1. the reaction CNC(CH2)NC* → CH2CNC* + CN* on Ru(0001) precovered with 9.8 O per nm², 1.02 nm² cell: rev-vdW-DF2 (remark: this method missed its lab check on clean surfaces' barriers) activation energy (E_a) relative to the adsorbed reactant state 1.23 eV, transition-state energy relative to the separately adsorbed products 0.11 eV, transition-state destabilisation relative to the clean surface, both energies referenced to the gas (positive = less stable) 1.82 eV